VASP (r²SCAN) gives GaP containing 2×10¹⁶ magnesium atoms/cm³ at a strain of +0.44% an E_b of 46.1 meV, a root mean square (RMS) radius of 2.45 nm and a carrier freezeout temperature (T_fo) of 125 K.